Compound & Space group & System & Functional & Work function φ [eV] \\
\hline
Ti₃O & P6/mmm & (112̄1)-oriented surface & r²SCAN & 3.83 \\